Simulation summary

Compound & Space group & Theory & Remark & Result \\
\hline
Cu$_{2}$NiO$_{2}$ & C2/c & Boltzmann equation in r2SCAN+U & without scattering by spins & ratio of the lattice thermal conductivity in r2SCAN+U at 300 K in the best direction to that in the worst 2.7; lattice thermal conductivity in r2SCAN+U at 300 K in the worst direction 3.23 W/(m K); mean lattice thermal conductivity at 300 K by the Boltzmann equation in r2SCAN+U 5.50 W/(m K) \\
Na3AgCu4O8 & P2/m & Boltzmann equation in r2SCAN+U & - & ratio of the lattice thermal conductivity in r2SCAN+U at 300 K in the best direction to that in the worst 5.2; lattice thermal conductivity in r2SCAN+U at 300 K in the worst direction 2.97 W/(m K); mean width of the phonons, as a share of their frequency, in r2SCAN+U at 300 K 2.4 %; mean lattice thermal conductivity at 300 K by the Boltzmann equation in r2SCAN+U 7.78 W/(m K) \\
MgV$_{4}$O$_{9}$ & P4/n & Boltzmann equation in r2SCAN+U & without scattering by spins & ratio of the lattice thermal conductivity in r2SCAN+U at 300 K in the best direction to that in the worst 1.6; lattice thermal conductivity in r2SCAN+U at 300 K in the worst direction 1.31 W/(m K); mean lattice thermal conductivity at 300 K by the Boltzmann equation in r2SCAN+U 1.80 W/(m K) \\
GeVO4 & I41md & Boltzmann equation in r2SCAN+U & without scattering by spins & ratio of the lattice thermal conductivity in r2SCAN+U at 300 K in the best direction to that in the worst 1.3; lattice thermal conductivity in r2SCAN+U at 300 K in the worst direction 17.19 W/(m K); mean lattice thermal conductivity at 300 K by the Boltzmann equation in r2SCAN+U 18.82 W/(m K) \\